## monoclinic TiHfCrO7 in P2/c, no. 13
r2SCAN+rVV10 results
ρ: 5.00 g/cm^3
E_compound − E_competing phases: 47 meV atom⁻¹
cohesive energy: 6.34 eV/atom